Calculated properties

When a (110)-oriented ordered MgTe$_{0.5}$S$_{0.5}$ surface in I$\bar{4}$2d (top layer Mg, then TeS, from the bulk band edges) is calculated with r2SCAN+rVV10, the ionisation energy is 6.13 eV.
We ran DFT (r2SCAN) on a (101)-oriented GdZnAsO surface in P4/nmm (top layer As, then ZnO) and found that its surface relaxation Δz of the outer As atoms (relative to the slab center, outward positive) is 0.10 Å.
We ran hybrid DFT (HSE06) on the Si-Ta pair (SiHf–TaHf) in ordered Hf$_{0.5}$Zr$_{0.5}$O$_{2}$ in Pc (ordered alloy phase) (remark: some electrons of Si_Hf–Ta_Hf(-2) may be the host's own; some electrons of Si_Hf–Ta_Hf(-4) may be the host's own; Si_Hf–Ta_Hf(-4) may not be converged) and found that its ε(2−/4−) − E$_{v}$ is 5.33 eV and its E$_{c}$ − ε(2−/4−) is 0.26 eV.
We ran hybrid DFT (HSE06) on Sb hopping between interstitial positions in orthorhombic disilicon dinitride oxide (q=-1) and found that its barrier to migration in the [0 0 1] direction is 0.75 eV.
We ran hybrid DFT (HSE06) on the N-Li pair (N$_{\mathrm{O}}$–Li$_{\mathrm{i}}$) in quartz (silica) in P3$_{2}$21 and found that its total spin moment for q = +1 is 1 μ_B and its total spin moment for q = 0 is 0 μ_B.
We ran DFT (r2SCAN) on the (100) surface of CuZrF6 in P-1 (ending in half a plane of Cu over F) and found that its average surface stress (f$_{xx}$ + f$_{yy}$)/2 (positive in tension) is -0.1 N/m.
When a (20$\bar{1}$)-oriented monoclinic barium bismuthate surface in C2/m (top layer half a plane of Bi, then O) is calculated with DFT (r2SCAN), the average surface stress (f$_{xx}$ + f$_{yy}$)/2 (positive in tension) is 0.7 N/m.
When the Ag-Li pair (AgZn–LiZn) in B4 zinc oxide is calculated with PBE0 (remark: Li_Zn probably holds its hole too weakly here), the pair binding energy (energy released on pairing) for (Ag$_{\mathrm{Zn}}$–Li$_{\mathrm{Zn}}$)$^{0}$ formed from Ag$_{\mathrm{Zn}}^{+}$ + Li$_{\mathrm{Zn}}^{-}$ is 0.59 eV, the pair binding energy (energy released on pairing) for (Ag$_{\mathrm{Zn}}$–Li$_{\mathrm{Zn}}$)$^{-}$ formed from Ag$_{\mathrm{Zn}}^{0}$ + Li$_{\mathrm{Zn}}^{-}$ is 0.19 eV and the pair binding energy (energy released on pairing) for (Ag$_{\mathrm{Zn}}$–Li$_{\mathrm{Zn}}$)$^{2-}$ formed from Ag$_{\mathrm{Zn}}^{-}$ + Li$_{\mathrm{Zn}}^{-}$ is -0.43 eV.
We ran DFT (r2SCAN) on a (0001)-oriented SrAg$_{2}$S$_{2}$ surface in P$\bar{3}$m1 (top layer Ag, then S, from the bulk band edges) and found that its conduction band minimum below the vacuum level is 3.78 eV.
We ran DFT (r2SCAN) on the (10-11) surface of Y10RhAl3 in P63/mmc (ending in half a plane of Y over Y and 2 Al) and found that its surface energy γ is 1.21 J/m^2.
We ran hybrid DFT (HSE06) on Si on B's site next to interstitial H in BN in F-43m and found that its pair binding energy (energy released on pairing) for p-type limit, E$_{F}$ = E$_{v}$ is -0.68 eV, its pair binding energy (energy released on pairing) for E$_{F}$ = E$_{v}$ + E$_{g}$/2 is 0.16 eV, its pair binding energy (energy released on pairing) for n-type limit, E$_{F}$ = E$_{c}$ is 2.13 eV and its pair binding energy (energy released on pairing) for neutral pair from neutral constituents is 4.05 eV.
When Cu$_{2}$CdGeTeSe$_{3}$ in Cm is calculated with r2SCAN+rVV10 with HSE06 band edges, the p-type pinning energy E$_{pin}$(p) − E$_{VBM}$ is -0.01 eV and the depth of the n-type pinning level below E$_{C}$ is 0.22 eV.